At the rVV10 level, Bi substituting for Se (site 6 of 7) in W3MoSSe7 (Pm) (1 in 14) (remark: doubtful: the moment doesn't fit the electron count, so bands are partly filled on this k-mesh) shows a net spin moment of the cell of 0.858 μB and a largest spin moment on one atom of 0.115 μB.
According to r²SCAN+D3(BJ), Pt substituting for Nb in Ca2Nb2O7 (Fd-3m) (1 in 8) has a net spin moment of the cell of 1 μB and a largest spin moment on one atom of 0.184 μB.
According to TASK, La substituting for Ca in Ca2NI (P63/mmc) (1 in 16) has a net spin moment of the cell of 1 μB and a largest spin moment on one atom of 0.160 μB.
At the LDA level, a substitutional Ni impurity at the Al site (site 4 of 5) in In$_{3}$Al$_{5}$P$_{8}$ (R3m) (1-in-20 replacement) (remark: doubtful: the moment doesn't fit the electron count, so bands are partly filled on this k-mesh) shows a net spin moment of the cell of 0.869 μB and a largest spin moment on one atom of 0.387 μB.
At the r²SCAN+rVV10 level, a neutral Li vacancy in LiH2AsOF6 (Imma) (44-atom cell) shows a net spin moment of the cell of 1 μB.
At the r2SCAN level, a substitutional Mo impurity at the Hg site in HgTe (P3$_{2}$21) (1-in-12 replacement) (remark: doubtful: the moment doesn't fit the electron count, so bands are partly filled on this k-mesh) shows a net spin moment of the cell of 2.231 μB and a largest spin moment on one atom of 2.131 μB.
At the PBEsol level, a neutral vacant Si site in Zn$_{2}$SnSi$_{2}$O$_{8}$ (C2/m) (26 atoms per supercell) (remark: doubtful: the moment doesn't fit the electron count, so bands are partly filled on this k-mesh) shows a net spin moment of the cell of 3.5 μB and a largest spin moment on one atom of 0.707 μB.
According to WC, a substitutional Re impurity at the Mg site in zinc blende MgSe (1-in-27 replacement) (remark: doubtful: the moment doesn't fit the electron count, so bands are partly filled on this k-mesh) has a net spin moment of the cell of 0.894 μB and a largest spin moment on one atom of 0.437 μB.
According to r²SCAN-L, Na substituting for Ti in LiNbO3-type MgTiO3 (R3c) (1 in 8) has a net spin moment of the cell of 3 μB and a largest spin moment on one atom of 0.567 μB.
According to r²SCAN+D4, a neutral vacant P site in SrLa$_{2}$P$_{2}$N$_{6}$ (P$\bar{1}$) (33 atoms per supercell) has a net spin moment of the cell of 1 μB and a largest spin moment on one atom of 0.191 μB.
At the r2SCAN level, a substitutional As impurity at the Se site (6-fold site) in CsGaSe$_{2}$ (C2) (1-in-16 replacement) shows a net spin moment of the cell of 1 μB and a largest spin moment on one atom of 0.426 μB.
At the SCAN+rVV10 level, a substitutional Hg impurity at the In site in CrVO4-type InPO$_{4}$ (1-in-8 replacement) shows a net spin moment of the cell of 1 μB and a largest spin moment on one atom of 0.202 μB.
At the TM level, Ta substituting for Cu in Cu2ZnSiS4 (Pmn21) (12.5% Ta) (remark: doubtful: the moment doesn't fit the electron count, so bands are partly filled on this k-mesh) shows a net spin moment of the cell of 1.778 μB and a largest spin moment on one atom of 0.797 μB.
At the PBEsol level, O substituting for F in CsHF (C2/m) (1 in 8) shows a net spin moment of the cell of 1 μB and a largest spin moment on one atom of 0.029 μB.
At the rVV10 level, a neutral Cl self-interstitial in InSbCl$_{6}$ (P312) (24 atoms per supercell) shows a net spin moment of the cell of 1 μB and a largest spin moment on one atom of 0.454 μB.
At the PBEsol+SOC level, P substituting for S (next to 2 Mg and 2 Zn) in MgZn5S3Se3 (Cm) (11.1% P) (remark: doubtful: the moment doesn't fit the electron count, so bands are partly filled on this k-mesh) shows a net spin moment of the cell of 0.662 μB, a largest spin moment on one atom of 0.145 μB and a largest orbital moment on one atom, in size of 0.003 μB.
At the PBEsol level, a substitutional Y impurity at the Ti site in ilmenite-type NiTiO$_{3}$ (1-in-8 replacement) (remark: not the ground state) shows a net spin moment of the cell of 15 μB and a largest spin moment on one atom of 1.490 μB.
According to optB88-vdW, a substitutional W impurity at the Bi site in eulytine (Bi$_{4}$Si$_{3}$O$_{12}$) (1-in-8 replacement) has a net spin moment of the cell of 3 μB and a largest spin moment on one atom of 2.426 μB.
According to PBEsol, a neutral vacant W site in VW$_{4}$O$_{12}$ (I4/mmm) (34 atoms per supercell) (remark: doubtful) has a net spin moment of the cell of 0.000 μB and a largest spin moment on one atom of 0.000 μB.
At the PBEsol level, a substitutional N impurity at the O site in La$_{3}$SeO$_{3}$ (R$\bar{3}$) (N doping level: 16.7%) shows a net spin moment of the cell of 1 μB and a largest spin moment on one atom of 0.026 μB.
At the LDA level, a substitutional O impurity at the F site in RbScHgF$_{6}$ (P312) (O doping level: 2.78%) shows a net spin moment of the cell of 1 μB and a largest spin moment on one atom of 0.865 μB.
According to LDA, a substitutional Cu impurity at the Mg site in Mg$_{2}$GaPN$_{4}$ (Pmn2$_{1}$) (Cu doping level: 25%) has a net spin moment of the cell of 1 μB and a largest spin moment on one atom of 0.425 μB.
At the PBEsol level, a substitutional Si impurity at the P site in Sr$_{2}$PAt (R$\bar{3}$m) (1-in-7 replacement) shows a net spin moment of the cell of 0.997 μB and a largest spin moment on one atom of 0.189 μB.
According to r²SCAN+D3(BJ), neutral Cd on the Cl site in CsScCdCl$_{6}$ (P312) (27 atoms per supercell) has a net spin moment of the cell of 1 μB and a largest spin moment on one atom of 0.183 μB.
At the HSE06 level, a neutral vacant Si site (site 1 of 9) in Ge$_{7}$Si$_{9}$ (Cm) (48 atoms per supercell) (remark: doubtful: the moment doesn't fit the electron count, so bands are partly filled on this k-mesh) shows a net spin moment of the cell of 1 μB and a largest spin moment on one atom of 0.223 μB.
At the r²SCAN+D3(BJ) level, a substitutional Br impurity at the O site (site 2 of 2) in La$_{3}$BiO$_{6}$ (R$\bar{3}$) (1-in-24 replacement) shows a net spin moment of the cell of 1 μB and a largest spin moment on one atom of 0.128 μB.
According to PBEsol, a substitutional Cl impurity at the S site in MgCd$_{5}$STe$_{5}$ (P3m1) (1-in-4 replacement) (remark: doubtful: the moment doesn't fit the electron count, so bands are partly filled on this k-mesh) has a net spin moment of the cell of 0.555 μB and a largest spin moment on one atom of 0.042 μB.
According to LDA, a substitutional Sb impurity at the Se site (site 2 of 3) in Hg$_{6}$SSe$_{5}$ (C2) (1-in-15 replacement) (remark: doubtful) has a net spin moment of the cell of 0.333 μB and a largest spin moment on one atom of 0.162 μB.
At the SCAN level, a neutral vacant Zr site in a sheet of Hf$_{2}$ZrS$_{4}$Se$_{2}$ (36 atoms per supercell) (remark: doubtful: the moment doesn't fit the electron count, so bands are partly filled on this k-mesh) shows a net spin moment of the cell of 1 μB and a largest spin moment on one atom of 0.219 μB.
At the OFR2 level, a substitutional Li impurity at the Ca site in CaV$_{2}$O$_{5}$ (P2$_{1}$/m) (1-in-4 replacement) (remark: doubtful) shows a net spin moment of the cell of 0.004 μB and a largest spin moment on one atom of 0.931 μB.
According to r2SCAN, Sn substituting for Sb in CdSb2O6 (P-31m) (1 in 6) has a net spin moment of the cell of 1 μB and a largest spin moment on one atom of 0.094 μB.
At the OFR2 level, a substitutional Mn impurity at the Fe site in SrRuFeO$_{6}$ (P312) (1-in-6 replacement) (remark: doubtful: the moment doesn't fit the electron count, so bands are partly filled on this k-mesh) shows a net spin moment of the cell of 26.15 μB and a largest spin moment on one atom of 2.556 μB.